Simulation summary

We ran DFT (r2SCAN) on an O atom (bonded to 2 Ga and 1 Zn; 3.71 Å from the defect) at an O vacancy (charge 0; the missing O was bonded to 2 Ga and 1 Zn; nearest metals Ga at 1.6 Å, Ga at 1.6 Å, Zn at 2.0 Å, Zn at 3.8 Å and In at 3.8 Å) in amorphous form of InGaZnO4 (remark: such values missed their lab check; a learned potential made the glass) and found that its electric quadrupole coupling constant C_Q of the O-17 nucleus is 4.74 MHz and its electric field gradient asymmetry parameter is 0.40.